Computed values

Q: What does DFT-PBEsol give for hexagonal manganese sulfide [P6₃/mmc] (at the lattice parameters of NiS)?
A: The net magnetization is 1.0 μB per atom.

Q: What does DFT-r2SCAN give for orthorhombic Fe₃Co₄Pt₅ [Pmmm]?
A: The net magnetization is 1.6 μB per atom.

Q: What does DFT-PBEsol give for tetragonal Mn₃PtO [P-4m2] (uniaxially strained by +0.8% along [110]) (remark: doubtful: the cells may differ in a second way, such as a distortion that only some of them made, so their differences needn't come from the stated change)?
A: The net magnetization is 0.0 μB per atom.

Q: What does DFT-PBE give for hexagonal Lu₂Fe₃Co₄B₃ [P6/mmm]?
A: The net magnetization is 0.6 μB per atom.

Task: estimate the PW91 result for cubic FeRu [Pm-3m].
Answer: net magnetization 1.4 μB per atom

Task: estimate the DFT-PBE result for tetragonal TiTaCo₆ [P4/mmm] ((100)-plane biaxial strain: +4.5%).
Answer: net magnetization 0.6 μB per atom

Task: estimate the DFT-PBEsol result for tetragonal V₃Fe₃Co₂ [P-4m2] ((001)-plane biaxial strain: +1%).
Answer: net magnetization 1.0 μB per atom

Task: estimate the r2SCAN+rVV10 result for orthorhombic CrMoN₂ [Pmm2] (at the lattice parameters of WMoN₂).
Answer: net magnetization 0.5 μB per atom

Q: What does PBE+U give for hexagonal Ba₃Re₂MnO₉ [P6₃/mmc]?
A: The net magnetization is 0.0 μB per atom.

Q: What does PBE+U give for monoclinic Sr₄V₂Fe₇O₁₇ [C2]?
A: The net magnetization is 0.3 μB per atom.

Q: What does DFT-r2SCAN give for L12 Fe₃Ni?
A: The net magnetization is 2.3 μB per atom.

Q: What does DFT-PBEsol give for tetragonal Na₂Mn₂PAs [P4mm] (in the ferromagnetic phase)?
A: The net magnetization is 0.5 μB per atom.

Task: estimate the DFT-PBE result for Nb4Co2C [Fd-3m].
Answer: net magnetization 0.3 μB per atom

Q: What does rev-vdW-DF2 give for tetragonal MnFeSe₂ [P-4m2]?
A: The net magnetization is 0.8 μB per atom.

Q: What does DFT-PBEsol give for an atomically thin sheet of Sn₂CrWTe₆?
A: The net magnetization is 0.2 μB per atom.

Task: estimate the DFT-PBE result for tetragonal LaMn₄Al₈ [I4/mmm].
Answer: net magnetization 0.0 μB per atom

Task: estimate the DFT-PBE result for orthorhombic Fe₂Co₃Ni₃ [Pmmm] (+4.5% biaxial strain parallel to (001), zero out-of-plane strain).
Answer: net magnetization 1.5 μB per atom

Task: estimate the optB86b-vdW result for tetragonal FePt₂Ni [P4/mmm] (strained +0.75% in shear between [100] and [001]).
Answer: net magnetization 1.2 μB per atom

Task: estimate the DFT-r2SCAN result for monoclinic Rb₂AgFe₃F₁₂ [C2/m].
Answer: net magnetization 0.3 μB per atom

Task: estimate the DFT-PBE result for orthorhombic Cu₂SeSO₈ [Amm2].
Answer: net magnetization 0.2 μB per atom

Task: estimate the DFT-PBEsol result for FeZn5Te6 [P3m1].
Answer: net magnetization 0.3 μB per atom

Q: What does DFT-r2SCAN give for Cu3Au-type Ni₃Pt?
A: The net magnetization is 0.7 μB per atom.
Measurements on it find a saturation moment per atom of 0.415 μB (Cu3Au type, 0 K, ordered state).

Q: What does LDA (VWN) give for tetragonal Mn₂Rh₃Au₃ [P-4m2]?
A: The net magnetization is 0.9 μB per atom.

Task: estimate the DFT (LDA) result for CsCl-type CuTi (remark: doubtful).
Answer: net magnetization 0.3 μB per atom

Q: What does DFT-PBEsol give for monoclinic CdMnPI [Cm] ((001)-plane biaxial strain: +2%)?
A: The net magnetization is 0.0 μB per atom.

Task: estimate the DFT-r2SCAN result for fcc cobalt (in the ferromagnetic phase).
Answer: net magnetization 1.8 μB per atom
As measured, Co (fcc, Fm-3m) has a saturation moment per atom of 1.7 μB (bulk phase value).

Q: What does DFT-PBEsol give for tetragonal Ni₃Ta [I4/mmm] (at the lattice parameters of Ni₃Fe)?
A: The net magnetization is 0.0 μB per atom.

Q: What does DFT-PBEsol give for cubic Fe₅ZnO₈ [F-43m] (uniaxial ε_[111] = +1%, ε_⊥ = 0) (remark: not the ground state)?
A: The net magnetization is 0.6 μB per atom.
Measurements on unstrained Zn0.5Fe2.5O4 (alloy, spinel, Fd-3m) find a saturation moment per atom of 0.829 μB.

Q: What does DFT-PBE give for monoclinic In₂V₂O₃S₃ [C2] ((001)-plane biaxial strain: +0.8%)?
A: The net magnetization is 0.4 μB per atom.

Task: estimate the DFT-PBE result for tetragonal rutile vanadium dioxide (strained +2.25% in shear between [001] and [110]).
Answer: net magnetization 0.3 μB per atom

Q: What does vdW-DF-cx give for triclinic CuMnO₂ [P-1] ((100)-plane biaxial strain: +1.2%)?
A: The net magnetization is 0.0 μB per atom.

Q: What does DFT (LDA) give for CoCl2 [C2/m] (on the lattice of MnCl2)?
A: The net magnetization is 0.0 μB per atom.